Relaxed structures from a DFT study of Pt on Mg's site in MgZnSe2 (P-4m2)

They can include metastable forms and reference structures, such as a clean host or a free molecule. Learned potentials proposed many of the starting structures, and made any amorphous part.

A periodic cell (Mg23PtSe48Zn24, charge +2), relaxed in r2SCAN+rVV10:
96
Lattice="0 8.1612 11.6317 8.1612 -12.2419 0 8.1612 12.2419 0" pbc="T T T"
Mg 8.163 -8.295 0.005
Mg 8.156 -4.124 0.013
Pt 0.036 -0.006 0
Mg 8.16 4.149 0.006
Se 8.16 -6.216 1.506
Se 4.055 -2.02 1.507
Se 8.157 -2.043 1.498
Se 12.256 -2.023 1.508
Se 4.063 2.03 1.504
Se 12.252 2.032 1.505
Se 8.16 2.074 1.499
Se 4.086 6.125 1.509
Se 12.233 6.126 1.513
Se 8.158 6.233 1.506
Se 8.136 -10.428 1.627
Se 8.136 10.419 1.63
Zn 6.114 -6.124 2.876
Zn 10.206 -6.125 2.873
Zn 6.126 -2.013 2.878
Zn 10.187 -2.015 2.878
Zn 6.128 2.062 2.883
Zn 10.19 2.062 2.884
Zn 6.12 6.134 2.886
Zn 10.196 6.13 2.888
Zn 2.144 1.972 2.996
Zn 14.164 1.977 3.006
Zn 10.296 10.249 3
Zn 6.005 10.253 3.012
Se 6.102 -4.074 4.233
Se 10.214 -4.077 4.232
Se 6.1 0.022 4.257
Se 10.215 0.021 4.256
Se 2.041 4.062 4.257
Se 6.122 4.1 4.272
Se 10.198 4.099 4.278
Se 14.271 4.067 4.266
Se 6.131 8.172 4.285
Se 10.175 8.176 4.283
Se 14.243 -0.004 4.411
Se 10.224 12.231 4.403
Mg 8.159 -4.065 5.712
Mg 8.158 0.078 5.731
Mg 4.087 4.077 5.805
Mg 8.157 4.098 5.811
Mg 12.229 4.081 5.815
Mg 4.065 8.171 5.786
Mg 8.152 8.169 5.843
Mg 12.248 8.169 5.784
Mg 8.158 16.256 5.762
Mg 4.143 0.006 5.884
Mg 12.17 0.01 5.884
Mg 8.153 12.232 5.904
Se 8.159 -6.133 7.209
Se 8.163 -1.999 7.21
Se 8.162 2.05 7.331
Se 4.082 6.139 7.328
Se 12.242 6.145 7.343
Se 4.092 2.063 7.366
Se 12.228 2.064 7.371
Se 8.159 6.126 7.356
Se 4.062 10.176 7.364
Se 8.159 10.181 7.394
Se 12.264 10.167 7.375
Se 8.161 14.298 7.372
Zn 6.197 -1.927 8.625
Zn 10.138 -1.928 8.616
Zn 1.996 6.014 8.586
Zn 14.332 6.02 8.6
Zn 6.143 2.063 8.73
Zn 10.179 2.061 8.733
Zn 6.121 6.122 8.741
Zn 10.19 6.122 8.746
Zn 6.115 14.281 8.737
Zn 10.207 14.282 8.738
Zn 6.108 10.203 8.757
Zn 10.206 10.201 8.761
Se 1.815 8.161 9.977
Se 14.542 8.171 10.017
Se 6.139 -0.004 10.108
Se 10.186 -0.01 10.108
Se 2.028 4.112 10.104
Se 6.123 4.085 10.117
Se 10.192 4.082 10.119
Se 14.285 4.113 10.105
Se 6.05 8.159 10.13
Se 10.269 8.157 10.136
Se 6.118 12.252 10.116
Se 10.203 12.252 10.117
Mg 4.078 4.086 11.626
Mg 12.234 4.085 11.627
Mg 3.955 8.164 11.609
Mg 8.156 8.175 11.615
Mg 12.367 8.164 11.614
Mg 4.076 12.247 11.625
Mg 12.246 12.25 11.626
Mg 8.156 16.467 11.623

A periodic cell (Mg23PtSe48Zn24, atomic moments summing to 1.5 μB), relaxed in r2SCAN+rVV10:
96
Lattice="0 8.1612 11.6317 8.1612 -12.2419 0 8.1612 12.2419 0" pbc="T T T"
Mg 8.169 -8.239 0.019
Mg 4.07 -4.076 0.002
Mg 8.162 -4.103 0.009
Mg 3.978 0.01 0.017
Mg 4.077 4.08 0.006
Mg 8.164 4.121 0.002
Se 8.161 -6.162 1.521
Se 4.059 -2.034 1.52
Se 8.155 -2.046 1.517
Se 12.259 -2.037 1.513
Se 4.1 2.043 1.536
Se 12.294 2.023 1.513
Se 8.175 2.06 1.51
Se 4.08 6.126 1.52
Se 12.242 6.119 1.513
Se 8.155 6.197 1.494
Se 8.154 10.364 1.454
Se 8.271 -10.236 1.63
Zn 6.118 -6.126 2.898
Zn 10.203 -6.121 2.901
Zn 6.109 -2.032 2.889
Zn 10.209 -2.034 2.882
Zn 10.229 2.038 2.872
Zn 14.322 2.013 2.919
Zn 6.146 2.054 2.906
Zn 6.126 6.138 2.893
Zn 10.192 6.146 2.88
Zn 6.143 10.238 2.883
Zn 10.17 10.261 2.872
Zn 2.133 2.042 2.993
Se 10.186 4.087 4.247
Se 10.17 8.2 4.247
Se 6.109 -4.078 4.271
Se 10.201 -4.073 4.274
Se 2.064 -0.008 4.336
Se 6.127 0.003 4.284
Se 10.216 0.002 4.272
Se 14.284 -0.006 4.32
Se 2.075 4.103 4.32
Se 6.124 4.101 4.288
Se 14.29 4.072 4.28
Se 6.125 8.188 4.268
Mg 8.155 -4.083 5.791
Mg 4.112 0.001 5.845
Mg 8.174 0.008 5.803
Mg 12.23 -0.025 5.838
Mg 12.223 4.048 5.777
Mg 0.011 4.057 5.801
Mg 8.167 4.086 5.818
Mg 4.08 8.164 5.808
Mg 8.154 8.162 5.813
Mg 12.215 8.164 5.78
Mg 8.168 12.229 5.841
Mg 4.104 4.108 5.859
Se 8.158 -6.134 7.302
Se 8.159 -2.044 7.317
Se 8.161 2.037 7.349
Se 12.242 2.031 7.344
Se 12.191 6.101 7.283
Se 12.234 10.183 7.342
Se 4.093 2.047 7.366
Se 8.134 6.129 7.356
Se 4.047 6.155 7.386
Se 4.05 10.175 7.377
Se 8.148 10.186 7.366
Se 8.17 14.279 7.351
Zn 14.251 6.032 8.611
Zn 6.132 -2.079 8.702
Zn 10.202 2.027 8.733
Zn 10.188 6.117 8.725
Zn 6.103 10.186 8.748
Zn 10.197 10.196 8.737
Zn 6.124 14.268 8.727
Zn 10.205 14.291 8.74
Zn 10.157 -2.068 8.753
Zn 6.133 2.021 8.754
Zn 6.097 6.124 8.755
Zn 1.979 6.154 8.755
Se 14.279 8.055 9.986
Se 6.138 -0.049 10.108
Se 10.196 -0.018 10.115
Se 2.032 4.101 10.111
Se 6.116 4.07 10.122
Se 10.196 4.075 10.103
Se 14.274 4.075 10.086
Se 6.056 8.157 10.144
Se 10.206 8.155 10.117
Se 6.12 12.236 10.113
Se 10.21 12.244 10.112
Se 1.865 8.166 10.191
Mg 12.239 4.083 11.622
Mg 8.139 8.166 11.627
Mg 12.29 8.15 11.607
Pt 16.09 8.354 11.623
Mg 12.256 12.232 11.629
Mg 8.145 16.428 11.609

A periodic cell (Mg23PtSe48Zn24, charge -2), relaxed in r2SCAN+rVV10:
96
Lattice="0 8.1612 11.6317 8.1612 -12.2419 0 8.1612 12.2419 0" pbc="T T T"
Mg 4.019 -4.053 0.026
Mg 12.228 -4.083 0.027
Mg 8.034 -0.034 0.01
Pt 0.716 0.734 0.04
Mg 4.079 4.069 0.016
Mg 8.163 4.068 0.008
Mg 12.289 4.051 0.024
Mg 8.13 -4.196 0.066
Mg 8.116 8.251 0.077
Mg 3.45 0.146 0.215
Se 8.171 -6.355 1.418
Se 8.123 -2.089 1.534
Se 8.144 2.022 1.54
Se 12.202 2.002 1.546
Se 4.06 6.109 1.549
Se 8.15 6.114 1.525
Se 12.221 6.111 1.528
Se 8.159 10.343 1.466
Se 3.99 -2.012 1.552
Se 12.238 -2.049 1.555
Se 4.077 2.129 1.67
Se 8.134 -10.189 1.904
Zn 6.176 -6.189 2.842
Zn 10.124 -6.182 2.886
Zn 6.053 -2.054 2.891
Zn 10.185 -2.067 2.903
Zn 10.173 2.021 2.922
Zn 6.115 6.107 2.92
Zn 10.181 6.102 2.927
Zn 10.073 10.148 2.91
Zn 6.21 10.162 2.862
Zn 6.134 2.044 2.955
Zn 14.166 1.951 3.016
Zn 2.06 2.027 3.091
Se 6.095 -4.131 4.251
Se 10.163 -4.124 4.28
Se 6.094 -0.021 4.306
Se 10.168 -0.024 4.301
Se 6.133 4.085 4.339
Se 10.16 4.066 4.324
Se 14.208 4.066 4.316
Se 6.113 8.129 4.306
Se 10.166 8.114 4.339
Se 2.045 4.12 4.424
Se 6.081 12.145 4.36
Se 10.213 12.159 4.391
Mg 8.122 -4.102 5.811
Mg 8.127 0.001 5.826
Mg 12.207 -0.011 5.839
Mg 16.252 4.029 5.819
Mg 4.054 8.107 5.801
Mg 12.233 8.115 5.818
Mg 4.088 -0.055 5.888
Mg 4.106 4.053 5.883
Mg 8.14 4.109 5.889
Mg 12.198 4.109 5.855
Mg 8.127 8.125 5.862
Mg 8.138 12.187 5.86
Se 8.027 -6.17 7.302
Se 8.094 -2.045 7.309
Se 12.243 2.051 7.34
Se 4.116 10.173 7.292
Se 4.095 2.002 7.398
Se 8.147 2.039 7.369
Se 4.054 6.09 7.365
Se 8.069 6.129 7.443
Se 12.178 6.12 7.397
Se 12.23 10.13 7.376
Se 8.126 10.151 7.408
Se 8.148 14.242 7.368
Zn 10.19 -2.032 8.62
Zn 1.915 6.013 8.646
Zn 10.205 2.079 8.735
Zn 6.102 -2.184 8.812
Zn 6.134 1.984 8.808
Zn 10.138 6.143 8.778
Zn 14.22 6.21 8.829
Zn 6.074 10.091 8.802
Zn 10.19 10.143 8.753
Zn 10.188 14.24 8.757
Zn 6.108 14.276 8.755
Zn 6.012 6.183 8.867
Se 2.02 8.12 9.807
Se 10.292 0.01 10.01
Se 6.171 -0.081 10.141
Se 10.169 4.088 10.148
Se 14.26 4.077 10.127
Se 6.123 12.211 10.113
Se 10.221 12.197 10.134
Se 10.137 16.282 10.121
Se 6.087 4.058 10.161
Se 10.148 8.149 10.191
Se 14.417 8.14 10.248
Se 5.874 8.165 10.301
Mg 8.326 -0.606 11.491
Mg 12.302 8.13 11.607

A periodic cell (Mg23PtSe48Zn24, charge -1, atomic moments summing to 0.8 μB), relaxed in r2SCAN+rVV10:
96
Lattice="0 8.1612 11.6317 8.1612 -12.2419 0 8.1612 12.2419 0" pbc="T T T"
Mg 12.633 0.022 0.113
Pt 15.563 0.245 0.098
Se 8.069 10.403 1.421
Se 8.163 -6.197 1.482
Se 8.153 -2.055 1.498
Se 12.241 -2.059 1.539
Se 4.057 -2.018 1.5
Se 4.096 2.024 1.498
Se 8.159 2.051 1.489
Se 4.091 6.121 1.499
Se 12.247 6.124 1.504
Se 8.159 6.197 1.468
Se 8.159 -10.252 1.637
Se 12.247 2.082 1.561
Zn 10.113 10.269 2.808
Zn 6.134 -6.129 2.881
Zn 10.199 -6.145 2.872
Zn 6.101 -2.03 2.873
Zn 10.192 -2.05 2.883
Zn 2.077 1.993 2.905
Zn 6.127 2.047 2.878
Zn 10.186 2.043 2.876
Zn 6.137 6.138 2.88
Zn 10.19 6.144 2.873
Zn 6.138 10.214 2.895
Zn 14.28 2.045 2.955
Se 10.164 4.092 4.25
Se 10.165 8.206 4.216
Se 6.121 -4.079 4.251
Se 10.206 -4.101 4.259
Se 2.042 -0.018 4.309
Se 6.125 0.008 4.268
Se 10.204 0.001 4.261
Se 14.269 -0.013 4.33
Se 2.072 4.062 4.256
Se 6.134 4.094 4.269
Se 14.276 4.106 4.311
Se 6.138 8.16 4.283
Mg 12.217 8.162 5.746
Mg 8.16 -4.095 5.787
Mg 4.088 -0.003 5.803
Mg 8.169 0.005 5.788
Mg 12.224 -0.033 5.822
Mg 0.033 4.042 5.774
Mg 12.199 4.042 5.768
Mg 4.093 4.093 5.808
Mg 8.159 4.104 5.823
Mg 4.087 8.148 5.795
Mg 8.173 8.156 5.813
Mg 8.16 12.208 5.834
Se 12.183 6.097 7.246
Se 8.23 -6.162 7.263
Se 8.217 -2.039 7.28
Se 4.085 2.041 7.331
Se 8.162 2.043 7.326
Se 12.227 2.023 7.329
Se 4.097 6.123 7.335
Se 4.099 10.173 7.337
Se 12.245 10.185 7.297
Se 8.167 14.265 7.333
Se 8.194 6.134 7.366
Se 8.201 10.172 7.37
Zn 14.294 5.958 8.514
Zn 6.171 -2.077 8.632
Zn 6.125 2.02 8.72
Zn 10.196 2.026 8.728
Zn 6.13 6.125 8.722
Zn 6.138 10.16 8.723
Zn 6.117 14.245 8.704
Zn 10.205 14.297 8.727
Zn 10.23 -2.151 8.758
Zn 2.058 6.226 8.766
Zn 10.241 6.18 8.773
Zn 10.254 10.14 8.763
Se 14.187 8.014 9.785
Se 6.13 -0.054 10.066
Se 10.198 -0.031 10.08
Se 2.036 4.105 10.085
Se 6.119 4.066 10.099
Se 10.203 4.081 10.094
Se 14.27 4.052 10.057
Se 6.139 8.142 10.125
Se 6.121 12.216 10.095
Se 10.22 12.239 10.089
Se 1.886 8.162 10.18
Se 10.362 8.163 10.214
Mg 3.995 8.161 11.549
Mg 8.161 -0.146 11.614
Mg 8.163 4.041 11.626
Mg 4.064 4.097 11.618
Mg 12.245 4.097 11.614
Mg 8.231 8.155 11.595
Mg 4.067 12.23 11.614
Mg 12.261 12.234 11.615
Mg 8.174 12.277 11.613
Mg 8.143 16.463 11.595

A periodic cell (Mg23PtSe48Zn24, charge +1, atomic moments summing to 2.2 μB), relaxed in r2SCAN+rVV10:
96
Lattice="0 8.1612 11.6317 8.1612 -12.2419 0 8.1612 12.2419 0" pbc="T T T"
Mg 8.156 -4.09 0.001
Mg 4.068 0.002 0.024
Mg 8.158 0.006 0.003
Mg 12.247 0.005 0.03
Pt 16.308 0.002 0.007
Mg 4.089 4.09 -0.001
Mg 8.159 4.099 0.007
Mg 12.23 4.091 0.001
Se 8.159 -10.26 1.512
Se 8.16 -6.151 1.516
Se 4.083 -2.044 1.518
Se 8.161 -2.045 1.521
Se 12.239 -2.043 1.522
Se 4.083 2.046 1.521
Se 12.236 2.05 1.526
Se 8.159 2.054 1.528
Se 4.08 6.124 1.525
Se 12.24 6.125 1.527
Se 8.158 6.162 1.521
Se 8.16 10.263 1.51
Zn 6.121 -6.119 2.893
Zn 10.2 -6.12 2.893
Zn 6.129 -2.039 2.908
Zn 10.191 -2.038 2.91
Zn 2.08 2.016 2.916
Zn 6.126 2.044 2.916
Zn 10.191 2.046 2.92
Zn 14.24 2.019 2.923
Zn 6.118 6.125 2.9
Zn 10.2 6.127 2.898
Zn 6.08 10.226 2.921
Zn 10.242 10.229 2.913
Se 6.114 -4.084 4.28
Se 10.204 -4.086 4.28
Se 2.037 -0.003 4.304
Se 6.112 -0.002 4.289
Se 10.204 -0.001 4.291
Se 14.277 0 4.308
Se 2.024 4.07 4.265
Se 6.111 4.093 4.289
Se 10.203 4.096 4.29
Se 14.292 4.073 4.269
Se 6.129 8.177 4.274
Se 10.185 8.182 4.269
Mg 8.158 -4.078 5.794
Mg 4.091 -0.002 5.834
Mg 8.158 0.015 5.806
Mg 12.223 -0.006 5.836
Mg 4.066 4.085 5.812
Mg 8.156 4.091 5.816
Mg 12.246 4.085 5.813
Mg 4.078 8.168 5.807
Mg 8.158 8.17 5.821
Mg 12.236 8.171 5.803
Mg 8.156 12.24 5.836
Mg 8.158 16.307 5.805
Se 8.158 -6.12 7.324
Se 8.162 -2.041 7.33
Se 4.075 2.047 7.342
Se 8.159 2.044 7.338
Se 12.244 2.046 7.341
Se 8.159 6.131 7.347
Se 12.249 6.139 7.35
Se 8.16 14.288 7.344
Se 4.064 6.135 7.354
Se 4.067 10.185 7.369
Se 8.161 10.2 7.355
Se 12.25 10.188 7.366
Zn 6.146 -1.994 8.711
Zn 10.175 -1.999 8.718
Zn 6.12 2.052 8.712
Zn 10.199 2.052 8.711
Zn 2.013 6.08 8.706
Zn 6.12 6.122 8.728
Zn 10.197 6.123 8.732
Zn 14.299 6.084 8.702
Zn 6.122 10.202 8.739
Zn 10.198 10.202 8.742
Zn 6.119 14.277 8.718
Zn 10.2 14.276 8.72
Se 6.111 0.007 10.108
Se 10.207 0.008 10.108
Se 2.042 4.081 10.107
Se 6.119 4.081 10.102
Se 10.194 4.08 10.103
Se 14.268 4.085 10.104
Se 1.962 8.158 10.128
Se 6.096 8.16 10.115
Se 10.223 8.161 10.117
Se 14.344 8.164 10.12
Se 6.123 12.248 10.107
Se 10.196 12.247 10.109
Mg 8.159 -0.008 11.598
Mg 4.086 4.075 11.628
Mg 12.225 4.076 11.629
Mg 8.154 16.337 11.596

A periodic cell (Mg23PtSe48Zn24, charge -2), relaxed in r2SCAN+rVV10:
96
Lattice="0 8.1612 11.6317 8.1612 -12.2419 0 8.1612 12.2419 0" pbc="T T T"
Mg 4.032 -4.054 0.026
Mg 8.156 -4.093 0.026
Mg 12.228 -4.097 0.002
Mg 8.144 0.021 0.001
Mg 12.299 -0.021 0.016
Mg 4.082 4.079 0.016
Mg 12.251 4.088 0.013
Mg 8.16 4.16 0.027
Mg 8.197 -8.271 0.095
Pt 7.537 11.355 0.265
Se 8.154 6.265 1.438
Se 8.164 -10.377 1.47
Se 8.17 -6.136 1.54
Se 12.127 -2.062 1.518
Se 4.2 -2.005 1.544
Se 8.179 -2.028 1.524
Se 4.071 2.04 1.54
Se 12.266 2.049 1.534
Se 8.157 2.072 1.518
Se 4.093 6.117 1.544
Se 12.246 6.141 1.539
Se 8.458 9.945 1.983
Zn 6.194 10.739 2.374
Zn 6.133 -6.085 2.926
Zn 10.216 -6.11 2.929
Zn 6.191 -2.016 2.946
Zn 1.956 2.064 2.866
Zn 6.112 2.064 2.911
Zn 10.212 2.065 2.885
Zn 14.386 2.12 2.878
Zn 6.183 6.226 2.931
Zn 10.148 6.197 2.872
Zn 10.169 -2.045 2.958
Zn 10.51 10.284 3.122
Se 6.103 8.25 4.25
Se 6.156 -4.056 4.329
Se 10.203 -4.082 4.332
Se 6.151 0.03 4.326
Se 10.192 0.026 4.295
Se 14.268 0.08 4.276
Se 2.044 4.094 4.308
Se 6.13 4.11 4.279
Se 10.175 4.116 4.261
Se 14.279 4.131 4.315
Se 2.14 0.104 4.405
Se 10.302 8.141 4.396
Mg 12.242 -0.038 5.806
Mg 0.005 4.091 5.833
Mg 4.097 4.1 5.819
Mg 8.154 4.098 5.818
Mg 12.21 4.071 5.796
Mg 4.146 8.144 5.806
Mg 8.124 8.172 5.75
Mg 8.162 12.217 5.779
Mg 8.183 -4.088 5.876
Mg 4.155 0.033 5.923
Mg 8.183 0.014 5.857
Mg 12.311 8.145 5.909
Se 12.213 2.017 7.317
Se 8.156 6.143 7.341
Se 8.176 10.191 7.339
Se 8.162 14.261 7.327
Se 8.17 -6.133 7.373
Se 8.202 -2.026 7.37
Se 4.107 2.091 7.403
Se 8.159 2.066 7.367
Se 4.074 6.126 7.36
Se 12.216 6.075 7.357
Se 4.075 10.181 7.359
Se 12.296 10.203 7.412
Zn 6.115 6.139 8.72
Zn 10.181 6.134 8.743
Zn 14.269 6.108 8.741
Zn 6.125 10.186 8.717
Zn 10.208 10.198 8.74
Zn 6.106 14.243 8.693
Zn 10.183 14.322 8.749
Zn 10.223 -2.164 8.828
Zn 6.204 -2.049 8.81
Zn 10.204 2.012 8.75
Zn 6.14 2.066 8.79
Zn 2.057 6.22 8.805
Se 10.202 -0.021 10.125
Se 14.215 4.024 10.052
Se 2.007 4.114 10.118
Se 6.11 4.115 10.149
Se 10.177 4.074 10.111
Se 14.274 8.118 10.097
Se 6.088 8.164 10.129
Se 10.203 8.169 10.134
Se 6.124 12.225 10.108
Se 10.205 12.255 10.115
Se 6.166 0.019 10.161
Se 1.843 8.136 10.246
Mg 8.052 16.773 11.55
Mg 3.964 8.178 11.601

A periodic cell (Mg23PtSe48Zn24, charge -2), relaxed in r2SCAN+rVV10:
96
Lattice="0 8.1612 11.6317 8.1612 -12.2419 0 8.1612 12.2419 0" pbc="T T T"
Mg 8.177 8.268 0.011
Mg 12.687 0.111 0.076
Se 8.143 -6.188 1.447
Se 8.15 10.373 1.387
Se 8.162 -2.055 1.5
Se 4.06 -2.042 1.504
Se 12.281 -2.016 1.499
Se 4.077 1.999 1.457
Se 8.122 2.025 1.48
Se 4.088 6.132 1.474
Se 8.166 6.143 1.477
Se 12.242 6.13 1.513
Se 8.088 -10.219 1.558
Se 12.19 2.103 1.578
Zn 10.175 -6.141 2.832
Zn 2.027 1.92 2.808
Zn 6.224 10.177 2.812
Zn 10.084 10.159 2.81
Zn 6.141 -6.129 2.885
Zn 10.231 -2.051 2.853
Zn 6.102 -2.048 2.877
Zn 6.089 2.013 2.871
Zn 10.139 2.016 2.881
Zn 14.252 2.035 2.927
Zn 6.132 6.125 2.87
Zn 10.194 6.136 2.886
Se 10.193 -4.104 4.242
Se 2.051 4.015 4.168
Se 6.109 4.071 4.247
Se 10.138 4.071 4.246
Se 6.12 -4.085 4.278
Se 2.042 -0.059 4.262
Se 6.103 -0.01 4.273
Se 10.174 -0.022 4.269
Se 14.265 -0.038 4.278
Se 14.261 4.091 4.302
Se 6.139 8.149 4.261
Se 10.226 8.158 4.279
Mg 0.042 3.994 5.722
Mg 4.044 4.087 5.747
Mg 8.159 -4.084 5.813
Mg 4.054 -0.061 5.819
Mg 8.139 -0.021 5.811
Mg 12.226 -0.047 5.788
Mg 12.178 4.019 5.752
Mg 8.134 4.11 5.805
Mg 4.083 8.14 5.767
Mg 8.176 8.145 5.792
Mg 8.16 12.181 5.777
Mg 12.257 8.194 5.862
Se 8.292 -6.212 7.215
Se 12.217 6.034 7.247
Se 8.216 -2.042 7.339
Se 12.223 1.995 7.311
Se 4.048 2.051 7.269
Se 8.155 2.052 7.3
Se 4.097 6.108 7.304
Se 4.11 10.163 7.315
Se 8.213 10.165 7.344
Se 8.161 14.229 7.298
Se 8.206 6.131 7.359
Se 12.362 10.22 7.388
Zn 14.389 5.816 8.482
Zn 6.086 2.114 8.645
Zn 10.188 2.015 8.713
Zn 6.131 6.147 8.69
Zn 6.154 10.146 8.689
Zn 10.315 10.127 8.701
Zn 6.119 14.186 8.688
Zn 10.2 14.271 8.707
Zn 10.252 -2.169 8.752
Zn 2.08 6.201 8.77
Zn 10.271 6.184 8.761
Zn 6.481 -2.094 9.112
Se 14.019 7.86 9.644
Se 10.177 -0.036 10.072
Se 6.061 0.138 10.062
Se 2.04 4.075 10.073
Se 6.117 4.112 10.077
Se 10.207 4.074 10.081
Se 6.12 8.145 10.112
Se 6.106 12.177 10.089
Se 10.194 12.222 10.076
Se 6.153 16.199 10.066
Se 1.857 8.144 10.171
Se 10.347 8.169 10.197
Pt 15.402 8.892 11.306
Mg 3.972 8.121 11.533
Mg 8.083 -0.167 11.554
Mg 4.07 4.087 11.608
Mg 8.16 4.055 11.607
Mg 12.265 4.12 11.585
Mg 8.215 8.141 11.578
Mg 4.044 12.233 11.601
Mg 8.159 12.246 11.6
Mg 12.223 12.247 11.618

A periodic cell (Mg11PtSe24Zn12, charge -2), relaxed in r2SCAN+rVV10 with forces of up to 0.22 eV/Å left:
48
Lattice="-4.0806 -8.1612 -5.8158 4.0806 -8.1612 5.8158 -8.1612 4.0806 5.8158" pbc="T T T"
Se -4.122 -6.16 -4.094
Zn -2.186 -10.203 -2.996
Zn -6.146 -6.063 -2.785
Se -2.127 -12.236 -1.622
Se -6.126 -8.17 -1.46
Se -2.021 -8.244 -1.467
Se -2.057 -4.179 -1.519
Se -6.147 -4.02 -1.409
Mg -0.114 -12.667 -0.15
Mg -4.05 -12.228 0.046
Mg -4.074 -8.147 0.045
Mg -8.305 -4.094 -0.026
Mg 0.026 -8.243 0.056
Mg -4.067 -4.033 0.06
Mg -0.035 -4.008 0.059
Se -0.022 -10.435 1.364
Se -0.048 -1.879 1.409
Se -8.177 -6.121 1.545
Se 0.014 -6.123 1.476
Se -8.149 -2.067 1.536
Se -4.001 -10.184 1.58
Se -4.044 -6.106 1.584
Se -4.028 -1.968 1.557
Zn -6.06 -10.301 2.948
Zn -1.901 -10.171 2.942
Zn -6.128 -6.145 2.93
Zn -10.174 -2.162 2.942
Zn -6.092 -2.012 2.911
Zn -1.937 -2.04 2.892
Zn -1.947 -6.167 2.962
Se 1.857 -8.388 3.858
Se -6.105 -8.206 4.295
Se -6.11 -4.079 4.299
Se -2.007 -4.084 4.319
Se -6.149 0.012 4.322
Se -6.355 -12.196 4.418
Se -1.828 -8.165 4.379
Pt 3.246 -7.449 5.617
Mg -3.975 -8.238 5.731
Mg -4.061 -4.106 5.824
Mg -4.101 -0.005 5.842
Mg 0.566 -7.983 5.974
Se -4.007 -6.21 7.259
Se -4.026 -2.055 7.331
Se -0.037 -6.019 7.488
Zn -6.103 -6.405 8.51
Zn -2.095 -6.013 8.847
Zn -6.033 -2.106 8.781

A periodic cell (Mg23PtSe48Zn24, charge -2), relaxed in r2SCAN+rVV10:
96
Lattice="0 8.1612 11.6317 8.1612 -12.2419 0 8.1612 12.2419 0" pbc="T T T"
Mg 8.159 8.254 0.029
Mg 12.79 0.142 0.138
Se 8.133 -6.288 1.392
Se 8.14 10.349 1.409
Se 8.159 -2.083 1.491
Se 4.05 -2.041 1.513
Se 12.291 -2.011 1.504
Se 4.074 2.007 1.482
Se 8.129 2.017 1.492
Se 4.075 6.125 1.481
Se 8.153 6.125 1.486
Se 12.236 6.122 1.507
Se 12.195 2.122 1.612
Se 8.105 -10.229 1.687
Zn 10.139 -6.171 2.811
Zn 6.158 -6.148 2.845
Zn 10.229 -2.061 2.843
Zn 6.221 10.171 2.841
Zn 10.074 10.156 2.816
Zn 6.101 -2.052 2.867
Zn 2.054 1.931 2.878
Zn 6.095 2.025 2.876
Zn 10.14 2.026 2.901
Zn 6.118 6.118 2.878
Zn 10.188 6.12 2.884
Zn 14.24 2.041 2.986
Se 6.12 -4.105 4.248
Se 10.191 -4.124 4.219
Se 2.055 4.033 4.209
Se 14.255 -0.054 4.312
Se 6.109 -0.011 4.264
Se 10.184 -0.03 4.262
Se 6.111 4.072 4.266
Se 10.14 4.075 4.271
Se 14.25 4.114 4.33
Se 6.129 8.135 4.279
Se 10.199 8.139 4.274
Se 10.193 12.167 4.285
Mg 0.032 4.007 5.742
Mg 8.16 -4.1 5.782
Mg 12.214 -0.057 5.811
Mg 4.059 -0.023 5.796
Mg 8.151 -0.005 5.794
Mg 12.178 4.023 5.781
Mg 4.053 4.098 5.774
Mg 8.136 4.111 5.828
Mg 4.065 8.122 5.771
Mg 8.165 8.137 5.806
Mg 12.246 8.146 5.805
Mg 8.152 12.184 5.803
Se 8.265 -6.198 7.231
Se 8.208 -2.046 7.289
Se 8.146 2.049 7.317
Se 12.21 1.996 7.329
Se 4.042 2.054 7.282
Se 12.208 6.049 7.272
Se 4.077 6.109 7.332
Se 4.087 10.144 7.322
Se 12.262 10.204 7.308
Se 8.155 14.238 7.312
Se 8.203 6.131 7.378
Se 8.195 10.157 7.356
Zn 14.358 5.892 8.525
Zn 10.177 2.012 8.739
Zn 6.077 2.088 8.672
Zn 6.123 6.133 8.698
Zn 6.132 10.132 8.7
Zn 10.266 10.12 8.746
Zn 6.11 14.201 8.695
Zn 10.191 14.277 8.716
Zn 10.22 -2.17 8.754
Zn 6.227 -2.072 8.768
Zn 2.042 6.21 8.792
Zn 10.264 6.193 8.794
Se 14.116 7.975 9.681
Se 6.026 0.057 10.005
Se 10.157 -0.052 10.077
Se 2.023 4.074 10.087
Se 6.109 4.094 10.09
Se 10.201 4.073 10.099
Se 6.116 8.132 10.127
Se 6.09 12.178 10.09
Se 10.186 12.223 10.085
Se 6.141 16.232 10.069
Se 1.837 8.155 10.193
Se 10.381 8.172 10.231
Pt 15.463 8.916 11.42
Mg 8.028 -0.378 11.489
Mg 3.96 8.13 11.548
Mg 8.152 4 11.623
Mg 4.056 4.089 11.615
Mg 12.26 4.121 11.602
Mg 8.226 8.127 11.585
Mg 4.026 12.227 11.608
Mg 8.145 12.232 11.605
Mg 12.224 12.237 11.618

A periodic cell (Mg11PtSe24Zn12, charge -1, atomic moments summing to 0.8 μB), relaxed in r2SCAN+rVV10 with forces of up to 0.21 eV/Å left:
48
Lattice="-4.0806 -8.1612 -5.8158 4.0806 -8.1612 5.8158 -8.1612 4.0806 5.8158" pbc="T T T"
Zn -2.075 -10.178 -2.906
Zn -6.077 -6.127 -2.898
Se -2.033 -12.271 -1.563
Se -6.135 -8.153 -1.483
Se -2.017 -8.156 -1.49
Se -6.121 -4.077 -1.506
Se -2.046 -4.062 -1.527
Mg -4.046 -12.26 -0.005
Mg -4.073 -8.155 0.004
Mg 0.017 -8.168 0.025
Mg -8.185 -8.144 0.016
Mg -8.219 -4.073 -0.034
Mg -4.078 -4.065 0.014
Mg -0.012 -3.938 0.004
Se -0.02 -10.282 1.452
Se -4.047 -10.207 1.507
Se -8.175 -6.098 1.534
Se -4.077 -6.116 1.539
Se -0.018 -6.063 1.47
Se -8.151 -2.043 1.524
Se 0.039 -14.375 1.582
Se -4.073 -2.036 1.556
Se -0.03 -1.914 1.559
Zn -6.088 -10.261 2.906
Zn -2.013 -10.216 2.901
Zn -6.132 -6.122 2.915
Zn -2.016 -6.136 2.909
Zn -10.184 -2.042 2.928
Zn -6.128 -2.018 2.917
Zn -2.021 -2.028 2.939
Se 1.958 -8.212 4.145
Se -6.181 -12.222 4.307
Se -6.105 -8.18 4.271
Se -1.99 -8.176 4.29
Se -6.113 -4.073 4.297
Se -2.022 -4.099 4.301
Se -6.132 0.036 4.288
Mg -8.157 -8.311 5.791
Mg -4.054 -8.178 5.789
Mg 0.096 -8.168 5.828
Pt 3.842 -8.117 5.8
Mg -4.066 -4.088 5.816
Se -4.057 -6.142 7.31
Se 0.038 -6.123 7.347
Se -4.063 -2.04 7.323
Zn -6.136 -6.157 8.641
Zn -2.02 -6.045 8.731
Zn -6.132 -2.07 8.674
